Computed values

- bare Co(0001), band of the C-H stretch of CH bonded to two C and Co (2 modes per cell) at the reacting site after the step aniline → NHPh* + H* (aniline dissociates at a bond to H), 0.8 nm² cell: r2SCAN+rVV10 (remark: not checked against measurements; the product may have lower forms) out-of-plane IR intensity per cell 0.2 km/mol
- silicon (Si), substitutional tellurium paired with substitutional sulfur, net magnetization 0 μB (q = +2), 1 μB (q = +1): r2SCAN (remark: depends on the cell's size; such values missed their lab check) Franck–Condon energy E_FC in final charge state +2, from the ground-state geometry of initial charge state +1 0.02 eV, Huang–Rhys factor in charge state +2, starting from the geometry of charge state +1 0.80, ħΩ (charge +2, +2/+1 configuration coordinate) 28 meV, Franck–Condon energy E_FC in final charge state +1, from the ground-state geometry of initial charge state +2 0.02 eV, Huang–Rhys factor in charge state +1, starting from the geometry of charge state +2 0.75, ħΩ (charge +1, +2/+1 configuration coordinate) 27 meV